According to DLPNO-CCSD(T)/CBS//B3LYP-D4 plus ωB97M-V/SMD solvation with no outer waters and a literature proton hydration energy, the acid dissociation equilibrium C$_{4}$H$_{6}$O$_{4}$ ⇌ H⁺ + C$_{4}$H$_{5}$O$_{4}$⁻ in aqueous solution (ligand, in any protonation state: succinate) (remark: the same calculation in ωB97M-V/SMD missed its lab check; the method's mean absolute error on like measurements is 3.2 log units) has a pK_a at 25 °C of 8.1. At the G0W0 from r2SCAN + r2SCAN+rVV10 relaxation energies level, $\mathrm{C_{Mo}}$ in 2H-molybdenum diselenide in P6$_{3}$/mmc (remark: a charge may not be stable; not converged with the cell's size; not checked against measurements) shows a (-1/-2) charge transition level above the VBM of 1.16 eV. According to DFT-PBEsol, yttrium-doped Ga$_{0.75}$Sc$_{0.25}$N, hexagonal BN-like polymorph with planarity enforced, 8.33% cation-site doping (zero stress, one Ga$_{32}$Sc$_{12}$Y$_{4}$N$_{48}$ special quasirandom structure (SQS)) (remark: not checked against measurements) has a unit-cell dimension a of 3.476 Å and a c-axis length of 4.596 Å. At the DFT-HSE06 level, $\mathrm{P_{Be}}$ in wurtzite beryllia in P6$_{3}$mc (in the q = +3 charge state) (remark: from a small supercell, whose images affect the defect strongly) shows a distance between P and its 4 nearest O neighbours of 1.54 Å. At the DFT (LDA) level, Sc-substituted polar orthorhombic ZrO$_{2}$ with Sc on 6.25% of cation sites and 1.56% of the O sites vacant to compensate it ((111) film with ε$_{xx}$ = ε$_{yy}$ = +1% in the film plane, one Zr$_{30}$Sc$_{2}$O$_{63}$ SQS supercell, homogeneous reversal, former spacer layers carrying the polarization afterwards and former polar layers acting as spacers) (remark: not checked against measurements) shows an energy barrier for polarization reversal of 26.9 meV per formula unit, an energy of the switched state relative to the initial state, with the dopant sites unchanged of 11.0 meV per formula unit and a spontaneous polarisation along c, taken as half the switched charge of 49.2 μC cm⁻². According to HSE06 on r2SCAN+rVV10 geometries, Y,Si-codoped polar orthorhombic (Pca2_1) HfO$_{2}$ with Y on 12.5% and Si on 6.25% of the cation sites and compensating vacancies on 3.12% of the O sites (zero stress, one Hf$_{26}$Y$_{4}$Si$_{2}$O$_{62}$ SQS supercell, best unconstrained minimum-energy path found for switching 32 f.u.) (remark: not checked against measurements; the polar phase is strongly distorted) has an energy barrier for polarization reversal of 115.7 meV per formula unit. According to detailed balance with unit sticking on rev-vdW-DF2, SiCl$_{3}$CH$_{3}$ on Si-terminated NbSi$_{2}$(10$\bar{1}$2) (remark: this method missed its lab check on binding energies) has a log10 of the rate constant for desorption in s⁻¹ at 200 °C of 12.1, a log10 of the rate constant for desorption in s⁻¹ at 300 °C of 12.7 and a log10 of the rate constant for desorption in s⁻¹ at 400 °C of 13.1. At the RPBE on r2SCAN geometries level, $\mathrm{Au_{Si}}$ in titanium disilicide (TiSi$_{2}$) in Fddd (chemical potentials bounded by the elemental phases or spontaneous vacancy formation, competing compounds not considered) (remark: not checked against measurements) shows a dissolution energy of Au from bulk Au (Ti-rich) of 0.84 eV and a dissolution energy of Au from bulk Au (Si-rich) of 1.62 eV. According to r2SCAN-D4//ωB97M-V, the gas-phase reaction Ru(hfac)2(CO)2 + H2 → RuH(hfac)(CO)2 + Hhfac (hfac: hexafluoroacetylacetonato) (remark: not checked against measurements; the saddle lies below the separated products; oxidative addition wasn't searched) has a ΔH^‡ at 298 K for one step, referenced to isolated reactants of 70.8 kJ/mol. At the DFT-r2SCAN level, an O atom (bonded to 2 In and 2 Zn at 2.02 to 2.20 Å) in amorphous phase of InGaZnO$_{4}$ (3 K/ps quench) (defect-free quenched configuration #3) (remark: such values missed their lab check; a learned potential made the glass) shows an electric quadrupole coupling constant C_Q of the O-17 nucleus of 1.43 MHz and a η (EFG) of 0.51. At the r2SCAN+rVV10 level, the etch step (*Ge)2(*SiH)GeF + HF(g) → (*Ge)(*SiH)GeF2 + *GeH (HF breaking the Ge-Ge back bond) on Si0.5Ge0.5(100)-(2×1), with one H on each dimer atom (1.22 nm² cell) (remark: this method missed its lab check on barriers; one random arrangement of the alloy) shows a reaction barrier with respect to the adsorbed reactant of 1.70 eV, an E$_{TS}$ − E$_{separated}$ reactants of 1.15 eV and an activation barrier in the reverse direction of 1.22 eV. According to r2SCAN ΔSCF, the ($\mathrm{V_{Si}}$ + $\mathrm{Hf_{Si}}$) complex in alpha-quartz silicon dioxide (charge 0, atom: O with 2 O at 1.44 to 1.48 Å and 1 Hf at 2.44 Å, part of the defect) (remark: such values missed their lab check) has an initial-state O 1s binding-energy shift with respect to the pristine crystal of 5.13 eV. According to HSE06-D3(BJ)//r2SCAN+rVV10, trimethylgallium adsorbed on a full inhibitor layer of aniline (bound by aniline + OH* → C6H6N* + H2O; 4.5 per nm²) on a-Al$_{2}$O$_{3}$ (7.2 OH/nm²) (1.11 nm² supercell) (remark: not checked against measurements; one patch of a glass that a learned potential made; the slab has a lower form) has a molecular ΔE$_{ads}$ (negative for binding) of -0.44 eV. At the detailed balance with unit sticking on optB88-vdW//rev-vdW-DF2 level, SiBr(CH3)3 adsorbed on W(110) (remark: the same calculation in rev-vdW-DF2 missed its lab check on binding energies) shows a log10 of the rate constant for desorption in s⁻¹ at 200 °C of 7.6, a log10 of the rate constant for desorption in s⁻¹ at 300 °C of 9.0 and a log10 of the rate constant for desorption in s⁻¹ at 400 °C of 10.0. At the RPBE level, S at a Σ3(110) twist GB in bcc Mo (one solute per 0.84 nm² of boundary area) (remark: the same calculation in r2SCAN missed its lab check) shows a minimum segregation energy over all sites, relative to a substitutional site in bulk Mo (negative if bound) of -0.52 eV. At the DD-r2SCAN level, In on Si's site next to a vacancy of Si in diamond cubic Si in Fd-3m (net spin 1 μB at charge 0 and 2 μB at charge -1) (remark: it has rearranged away from the named sites; the spin is unsure; such values missed their lab check) shows a Franck–Condon shift d$_{FC}$ in charge state 0, from the geometry of charge state -1 of 0.03 eV, a HR factor, q = 0, starting at the q = -1 geometry of 1.2, an effective vibrational energy ħΩ of the charge 0 state along the 0/-1 configuration coordinate of 25 meV, a Franck–Condon shift d$_{FC}$ in charge state -1, from the geometry of charge state 0 of 0.03 eV, a HR factor, q = -1, starting at the q = 0 geometry of 1.3 and an effective vibrational energy ħΩ of the charge -1 state along the 0/-1 configuration coordinate of 26 meV. At the r2SCAN on r2SCAN+rVV10 geometries level, a free-standing (001) film of 6 cation layers cut from tetragonal (P42/nmc) ZrO2 (indexed on a 3.6 × 3.6 × 5.2 Å cell, with 2 HF taken up on each face per 26 Å² cell) (remark: not checked against measurements; it may have no barrier to the lower form; only metastable) shows a surface formation energy (mean of both faces, relative to the crystal and free HF at 0 K) of -0.62 J/m^2, a relative energy ΔE taking the bulk m-phase (P21/c) and isolated HF at 0 K as zero of -86.8 meV per cation and an adsorption energy per HF relative to the bare film (negative if favorable) of -1.617 eV. At the PBEsol on r2SCAN geometries level, an Co-atom interstitial in amorphous SiCN:H film material with hydrogen concentration of 39 at.% (q = +1, cell-to-cell mean) (remark: not checked against measurements; the glass is a bond-switching model) shows a migration barrier over 10 Å from the lowest-energy site of 1.55 eV. At the DFT-HSE06 level, an As dangling bond with one As, one Ga and one In back-bond near the Al$_{2}$O$_{3}$/As-terminated In$_{0.5}$Ga$_{0.5}$As(001) interface (1.3 Å deep in In$_{0.5}$Ga$_{0.5}$As, measured from interface 2, its As-terminated (001) bottom face adjoining Al$_{2}$O$_{3}$) (remark: one site in one model; one charge is only metastable; the defect moves or rebonds away from this site; this method failed its lab check on Si and SiC; includes rebonding) shows a configuration coordinate displacement ΔQ for the +1/-1 transition of 16.4 amu^½ Å. According to ωB97M-V/C-PCM//B3LYP-D4, the aqueous cleavage of the Ge-O bond of GeF3-OGe(OH)3 (a cluster model of GeO2) by F⁻ (3 further explicit waters, etchant at 1 mol/L, associative path) (remark: this method missed its lab check) has a TS4 Gibbs energy ΔG referenced to the separate reactants at 25 °C (Ge–O bond rupture) of -65.3 kJ/mol and a product-complex free energy at 25 °C, referenced to the free reactants of -94.7 kJ/mol. At the r2SCAN-D4//ωB97X-D3(BJ) level, the gas-phase electron–MoCl(CO)₃ collision process yielding the Mo(CO)₃⁺ fragment ion, a neutral Cl atom and 2 free electrons (remark: not checked against measurements) shows a thermochemical threshold E$_{th}$(0 K) of 11.87 eV. At the HSE06 on r2SCAN+rVV10 geometries level, Ca+Ta co-substituted rocksalt GaN (cation-site fractions: 33.3% Ca, 16.7% Ta) (zero stress, one Ga$_{24}$Ca$_{16}$Ta$_{8}$N$_{48}$ special quasirandom structure (SQS)) (remark: the same calculation in r2SCAN+rVV10 missed its lab check) shows a ΔE relative to wurtzite of 148.7 meV per formula unit. At the ωB97M-V/SMD//B3LYP-D4 with 12 explicit outer waters level, [Y(OH)$_{2}$(H$_{2}$O)$_{5}$]⁺(aq) (capped octahedral, singlet) shows a mean total intrinsic atomic orbital (IAO) charge of the outer-shell waters of 0.14 e. At the ωB97M-V/SMD//B3LYP-D4 with 12 explicit outer waters level, the aqueous equilibrium [Co(H2O)6]²⁺ + Br⁻ ⇌ [CoBr(H2O)5]⁺ + H2O (remark: this method missed its lab check; the method's mean absolute error on like measurements is 1.8 log units) shows a log10 of the association constant at 25 °C of 0.4 and a standard reaction Gibbs energy at 25 °C of -2.4 kJ/mol. According to r2SCAN ΔSCF, interstitial H in BN in F-43m (charge -1, atom: B with 1 H at 1.18 Å and 4 N at 1.57 to 1.98 Å, 1.2 Å from the defect) (remark: such values missed their lab check, which had only other elements) has a B 1s core-level shift (CLS) referenced to the ideal bulk crystal of -1.77 eV, an initial-state B 1s binding-energy shift with respect to the pristine crystal of -1.34 eV and a screening contribution to the B 1s binding-energy shift with respect to the pristine crystal of -0.43 eV. According to scalar-relativistic LDA, the H–Kr pair (neutral atoms, isolated) (lowest-energy electronic solution found, vs. two non-interacting atoms) (remark: not checked against measurements) has an E$_{int}$ at R = 0.25 Å of 468.4 eV, an E$_{int}$ at R = 0.3 Å of 314.2 eV, an E$_{int}$ at R = 0.35 Å of 222.9 eV, an E$_{int}$ at R = 0.4 Å of 164.6 eV, an E$_{int}$ at R = 0.45 Å of 124.6 eV and an E$_{int}$ at R = 0.5 Å of 95.61 eV. According to PBEsol + Boltzmann transport with a constant relaxation time, Ag8 Ca3 in Im$\bar{3}$m (r2SCAN-relaxed structure) (remark: the same calculation in r2SCAN missed its lab check on Hall coefficients for a constant mean free path) has an ordinary Hall effect (OHE) coefficient at 295 K (weak field, negative for electrons) of -4.57 ×10⁻¹⁰ m³/C. According to ωB97X-D3(BJ), the product complex of the gas-phase reaction Si(CH3)3(NHSi(CH3)3) + SiF(OH)(OSiH3)2 → Si(CH3)3(OSiF(OSiH3)2) + Si(CH3)3(NH2) (singlet; second reactant: a molecular model of a silanol beside a fluoride; surface modeled: silica) has a relative entropy at 298 K and 1 bar (vs. separated reactants) of -209.6 J/(mol K) and a q$_{Hirshfeld}$ (first reactant fragment) of 0.17 e. At the PBE0-D3(BJ)/SMD//B3LYP-D4 level, the Si-Si cleavage step of SiGe etching by aqueous HF (modeled with the SiH(GeH$_{3}$)$_{2}$-SiH$_{3}$ cluster) (3 extra explicit H2O, [etchant] = 1 M, direct route, no adduct) (remark: this method missed its lab check) shows a Gibbs free energy barrier at 25 °C (largest rise from the reactants or any preceding minimum) of 126.4 kJ/mol and a decadic logarithm of the Eyring–Polanyi rate per bond in s⁻¹ at 25 °C with etchant at 1 mol dm⁻³ of -9.4. According to dielectric-dependent r2SCAN hybrid on r2SCAN geometries, P substituting for Ge at an undissociated screw dislocation in germanium (Ge) in Fd$\bar{3}$m (Burgers vector 1/2⟨110⟩, line along ⟨110⟩, core structure: glide set, reconstructed with a double period, one defect per 16.1 Å of line) (remark: the same calculation in r2SCAN missed its lab check in Si; the clean core has a lower form, which was corrected for; an electronic state is unsure) has a segregation energy to the dislocation for charge state +1, sign chosen so that positive means attraction of 0.20 eV. At the HSE06 on r2SCAN+rVV10 geometries level, wurtzite GaN with 6.25% Ca on the cation sublattice compensated by V_N on 2.08% of N sites (cell relaxed to zero stress, single Ga$_{45}$Ca$_{3}$N$_{47}$ SQS, all units switched together via the layered hexagonal phase) shows a calculated band-gap energy (at the transition state) of 1.63 eV. According to r2SCAN+rVV10//rev-vdW-DF2, the dissociation step *CH$_{2}$NH$_{2}$ → *CH$_{2}$ + *NH$_{2}$ on the (110) facet of NiAl terminated by both Al and Ni (remark: the same calculation in rev-vdW-DF2 missed its lab check) has an activation barrier relative to the adsorbed reactant of 1.24 eV.